DFT results

Ga4 Mg1 O7 [C2/c], Al incorporated on the Mg sublattice ($\mathrm{Al_{Mg}}$), growth conditions most conducive to defect formation / r²SCAN with HSE06 band edges / defect formation energy at the valence band maximum (q = +1): -3.17 eV / defect formation energy at the valence band maximum (q = 0): 1.30 eV / defect formation energy at the valence band maximum (q = -1): 6.12 eV
Ag2 Be1 Se4 Sn1 [I$\bar{4}$], Cr incorporated on the Sn sublattice ($\mathrm{Cr_{Sn}}$), growth conditions most conducive to defect formation / r²SCAN+rVV10 with HSE06 band edges / defect formation energy at the valence band maximum (q = +2): 1.84 eV / defect formation energy at the valence band maximum (q = +1): 1.42 eV / defect formation energy at the valence band maximum (q = 0): 1.28 eV / defect formation energy at the valence band maximum (q = -1): 2.33 eV / defect formation energy at the valence band maximum (q = -2): 4.17 eV
Ga1 P1 S3 Se1 [P1], Ga-site vacancy ($\mathrm{V_{Ga}}$), growth conditions most conducive to defect formation / r²SCAN with HSE06 band edges (remark: further charges may be stable) / defect formation energy at the valence band maximum (q = +3): 0.63 eV / defect formation energy at the valence band maximum (q = +2): 1.01 eV / defect formation energy at the valence band maximum (q = +1): 1.16 eV / defect formation energy at the valence band maximum (q = 0): 2.18 eV / defect formation energy at the valence band maximum (q = -1): 3.15 eV / defect formation energy at the valence band maximum (q = -2): 5.17 eV
Cu2 Ga2 S1 Te3 [C2], Cu antisite on the Ga site ($\mathrm{Cu_{Ga}}$), growth conditions most conducive to defect formation / r²SCAN+rVV10 with HSE06 band edges / defect formation energy at the valence band maximum (q = 0): 0.95 eV / defect formation energy at the valence band maximum (q = -1): 1.09 eV / defect formation energy at the valence band maximum (q = -2): 1.53 eV
Sn(IO3)4 [P-1], N on O's site, site 2i at 0.21 0.06 0.2, in equilibrium with the phases into which the crystal would decompose / r²SCAN+rVV10 with HSE06 band edges / defect formation energy at the valence band maximum (q = +3): 0.94 eV / defect formation energy at the valence band maximum (q = +2): 2.34 eV / defect formation energy at the valence band maximum (q = 0): 5.31 eV / defect formation energy at the valence band maximum (q = -1): 7.01 eV
Mg2Ga2SeS4 [P-3m1], Si on Ga's site, in the growth that favours it most / r²SCAN+rVV10 with HSE06 band edges (remark: further charges may be stable) / defect formation energy at the valence band maximum (q = +1): 0.61 eV / defect formation energy at the valence band maximum (q = -1): 3.04 eV
Cd2 Hg1 S2 Se1 [Cmc2$_{1}$], F incorporated on the S sublattice ($\mathrm{F_{S}}$), growth conditions most conducive to defect formation / r²SCAN+rVV10 with HSE06 band edges / defect formation energy at the valence band maximum (q = +1): -0.12 eV / defect formation energy at the valence band maximum (q = -1): 2.43 eV
CaIn2P2 [P63/mmc], As on P's site, in the growth that favours it most / r²SCAN with HSE06 band edges / defect formation energy at the valence band maximum (q = 0): 0.02 eV